DFT results

| Crystal | Symmetry | Functional | Remark | Bulk over shear modulus | Longitudinal sound speed [km/s] | Transverse sound speed [km/s] | Mean sound speed [km/s] | Debye temperature [K] | Minimum lattice thermal conductivity [W/(m K)] |
|---|---|---|---|---|---|---|---|---|---|
| HfNb<sub>5</sub>C<sub>6</sub> | C2/m | r2SCAN | metallic, and in good metals electrons carry most of the heat | 1.43 | 8.20 | 4.93 | 5.45 | 721 | 2.0 |
| Y<sub>4</sub>ZnSeS<sub>2</sub> | P2/m | r2SCAN | metallic, and in good metals electrons carry most of the heat | 1.74 | 5.20 | 2.97 | 3.30 | 346 | 0.77 |
| VFe4 | I4/m | r2SCAN | metallic, and in good metals electrons carry most of the heat | 1.87 | 6.12 | 3.42 | 3.80 | 495 | 1.4 |
| Y<sub>3</sub>Ga<sub>5</sub>SiO<sub>14</sub> | P3 | r2SCAN | - | 3.86 | 6.10 | 2.68 | 3.02 | 394 | 1.2 |